DFT results

PBEsol run on Ag10HgSb [No. 5] finished: net moment = 0.00 μB per atom
r²SCAN+rVV10 run on CsSrH3 [No. 221] finished: net moment = 0.00 μB per atom
r2SCAN run on half-Heusler titanium nickel tin [No. 216] finished: net moment = 0.00 μB per atom
r2SCAN run on Ni2Ga3 [No. 164] finished: net moment = 0.00 μB per atom
r2SCAN run on Co2Ni4Ge3 [No. 193] finished: net moment = 0.00 μB per atom
r²SCAN+rVV10 run on KSb4O6I [No. 191] finished: net moment = 0.00 μB per atom
PBE run on RbPd2P2 [No. 139] finished: net moment = 0.00 μB per atom
r²SCAN+rVV10 run on BaIrGe3 [No. 107] finished: net moment = 0.00 μB per atom
r²SCAN+rVV10 run on SrMg2Bi2 [P-3m1] finished: net moment = 0.00 μB per atom
r2SCAN run on Rb7GdO5 [No. 1] (remark: the magnetic order is undecided) finished: net moment = 0.54 μB per atom
PBE run on Ba3Mo4Ir2P6 [No. 139] finished: net moment = 0.00 μB per atom
r2SCAN run on Mg6Zr2H [No. 156] (remark: the magnetic order is undecided) finished: net moment = 0.00 μB per atom